DFT-r2SCAN gives a Ga atom (bonded to 4 O at 1.81 to 1.88 Å) in amorphous InGaZnO4 of low density (4.75 g/cm³) (defect-free, quenched sample 3) (remark: such values missed their lab check; a learned potential made the glass; the sign means little, as η is near 1) a C_Q(⁷¹Ga) of -8.9 MHz and an asymmetry ηQ of the quadrupole coupling tensor of 0.95.